Computed values

* gaseous bis(pentamethylcyclopentadienyl)strontium (Sr(C5Me5)2), Sr atom (bonded to 10 C), isolated-molecule calculation: r2SCAN ΔSCF on r2SCAN+rVV10 geometries (remark: its lab check passed, but lacked some of these elements; its calibration, in a metal, may not carry over) core-level Sr 3d5/2 binding energy (from the vacuum level, calibrated to one measured line) 138.75 eV